Computed values

compound; space group; system; functional; remark; result
Zr2PdNi3In2; P-4m2; -; r²SCAN; -; D(E) averaged from about 0.4 eV below to about 0.4 eV above EF 0.673 states/eV per atom
ZrPdTe4; P-3m1; neutral Pd-on-Te antisite (next to 3 Pd), 24-atom cell; OFR2; -; D(E) averaged from about 0.4 eV below to about 0.4 eV above EF 0.384 states/eV per atom
HfTa3C4; I4/mmm; neutral Ta vacancy (site 2 of 2), 32-atom cell; r2SCAN+SOC; -; D(E) averaged from about 0.4 eV below to about 0.4 eV above EF 0.234 states/eV per atom
Ir7Al; Fm-3m; V_Ir^{×} (next to 12 Ir), simulation box of 32 atoms; r²SCAN; -; D(E) averaged from about 0.4 eV below to about 0.4 eV above EF 0.719 states/eV per atom
CaRu6P4; P-6m2; -; r2SCAN+rVV10; -; D(E) averaged from about 0.4 eV below to about 0.4 eV above EF 0.521 states/eV per atom
TaIr8Al27; C2/m; pair in the middle configuration; HSE; -; D(E) averaged from about 0.4 eV below to about 0.4 eV above EF 0.147 states/eV per atom
ThSiSe; I4/mmm; In substituting for Si, 1 in 10; HSE; doubtful; D(E) averaged from about 0.4 eV below to about 0.4 eV above EF 0.189 states/eV per atom
Sr2Rh3Pt; R-3m; -; r2SCAN+D3(BJ)-ATM; -; D(E) averaged from about 0.4 eV below to about 0.4 eV above EF 0.815 states/eV per atom
SrMg5Zn2; Immm; In_Mg (10-fold site), 1 out of 15; GGA-PBEsol; -; D(E) averaged from about 0.4 eV below to about 0.4 eV above EF 0.463 states/eV per atom
Nb2Fe; I4/mcm; -; MS-PBEl; -; D(E) averaged from about 0.4 eV below to about 0.4 eV above EF 1.095 states/eV per atom
SrCa2Zn8Ga; R-3m; -; HSE; -; "D(E) averaged from about 0.4 eV below to about 0.4 eV above EF 0.353 states/eV per atom; ΔH_mix relative to SrCa2Zn9 (R-3m) and SrCa2Ga9 (R-3m) -14.73 meV/atom"
Ag3AsSe4; P-43m; Ag_Se^{×}, simulation box of 32 atoms; GGA-PBEsol; -; D(E) averaged from about 0.4 eV below to about 0.4 eV above EF 0.391 states/eV per atom